Computed values

HSE06+D3(BJ) gives As3PS6 (space group No. 6) a calculated smallest direct gap of 1.405 eV and a hole mass (harmonic mean over directions) of 0.495 m_e.
PET-MAD-S 1.6+D3(BJ) (machine-learned potential) predicts that ZnSbS3 (space group No. 12) has a bulk modulus of 28 GPa.
PET-OMat-S (machine-learned potential) gives PdPt5Ag2 (space group No. 71) ([001] axis strained uniaxially by +0.8%) an energy relative to the unstrained cell of 0.350 meV/atom and a uniaxial stress, positive in tension of 0.882 GPa.
PBEsol+DMFT gives MoWS4 (space group No. 187) a largest lasting moment of a d shell in the paramagnet of 0.000 μB and a largest instantaneous moment of a d shell of 1.725 μB.
PET-OMAD-S (machine-learned potential) predicts that Sc3AlN4 (space group No. 221) ([001] axis strained uniaxially by -2.25%) has a volume of 10.4 Å³ per atom.
HSE06 predicts that NbPtCu (space group No. 187) (remark: without LO-TO splitting) has a highest zone-center phonon frequency of 244 cm⁻¹.
HSE06 gives Si4GeSn3 (space group No. 8) (remark: doubtful) a calculated smallest direct gap of 0.303 eV.
r²SCAN predicts that Sn3Te2Se (space group No. 155) has a volume of 30.6 Å³ per atom.
rev-vdW-DF2 gives HfSnS2Se2 (space group P-3m1) (-0.5% biaxial strain in the (0001) plane) an energy relative to the unstrained cell of 0.586 meV/atom and a mean in-plane stress, positive in tension of -0.713 GPa.
PBEsol gives ZnHfO3 (space group R-3) (remark: without LO-TO splitting) a highest zone-center phonon frequency of 655 cm⁻¹.
PBEsol predicts that Cs2ZnF5 (space group No. 123) (-1% isotropic strain within the (001) plane) has a lowest optical phonon at the zone centre (negative if imaginary) of 55.61 cm⁻¹.
r²SCAN predicts that AgCu2Sn2 (space group No. 187) has a density of 8.078 g/cm³, a mean distance to the nearest neighbour of 2.614 Å, a lattice constant a of 4.526 Å, a lattice constant c of 5.473 Å and a mean distance from the Ag site to its 11 nearest neighbours of 2.843 Å.
PBEsol predicts that BaIrRhP2 (space group I-4m2) has an elastic constant C33 of 125.7 GPa, an elastic constant C44 of 36.17 GPa, a Drude plasma energy (mean over directions) of 4.275 eV, a Drude plasma energy (in the basal plane) of 4.316 eV, a Drude plasma energy (along c) of 4.194 eV and a resistivity times mean free path, ρλ (mean over directions) of 14.62 10⁻¹⁶ Ω m².
r²SCAN gives MgAg2Zn3 (space group P6/mmm) a volume of 17.1 Å³ per atom.
HSE12s predicts that ZrTiRu (space group No. 107) has a calculated band gap of 0.00 eV.
PET-OMat-S (machine-learned potential) predicts that L12 Mn3Ge (-2% isotropic strain within the (001) plane) (remark: without LO-TO splitting) has a highest zone-center phonon frequency of 316 cm⁻¹.
PBEsol gives TaPt2 (space group No. 63) ([100] axis strained uniaxially by +0.75%) (remark: without LO-TO splitting) a highest zone-center phonon frequency of 176 cm⁻¹.
r²SCAN predicts that RbN3 (rubidium azide) (space group No. 123) has a lowest optical phonon at the zone centre (negative if imaginary) of 103.0 cm⁻¹.
r²SCAN gives A-type yttrium sesquioxide (space group No. 164) (shear strain of +1.8% between the [0001] and [11-20] directions) a calculated band gap of 4.68 eV. Experimentally, unstrained Y2O3 (cubic, Ia-3) has a band gap of 5.6 eV.
PBEsol predicts that BeZnCd2S2Se2 (space group No. 6) has a formation energy of -0.70 eV per atom.
HSE06 gives La3Al (space group No. 139) a density of states within about 0.2 eV of the Fermi level of 1.101 states/eV per atom and a mean Fermi velocity of 4.240 10⁵ m/s.
r²SCAN gives MgCdVO4 (space group Cm) (remark: doubtful: the cell and its end members may not have kept one structure) an energy of mixing from Mg2VO4 and Cd2VO4 in the C2/m structure of 11.70 meV/atom.
LDA gives B2 IrAl ([001] axis strained uniaxially by -2.25%) a volume of 13.0 Å³ per atom.
SG4 predicts that SnCd4Se5 (space group I-4) (+3% biaxial strain in the (001) plane) has a volume of 30.2 Å³ per atom.